SevenNet-l3i5 (machine-learned potential) predicts that HfRe₂ in P6₃/mmc, no. 194 (+0.75% biaxial strain in the (0001) plane) (remark: without LO-TO splitting) has a highest-frequency Γ mode without LO–TO splitting of 264 1/cm. PBE0@PBE gives alpha-GaAsO₄ (+1.5% biaxial strain in the (11-20) plane) a computed minimum vertical band gap of 5.712 eV. r2SCAN predicts that InAg₇O₄ in R3̄m, no. 166 (remark: doubtful) has a formation energy per atom of -0.24 eV per atom. PBE predicts that Cu₂Ag₅In₃ in Pm, no. 6 (at 6 GPa) has a longest Cu bond length in the first coordination shell of 3.003 Å and a ΔV/V of -7.177 %.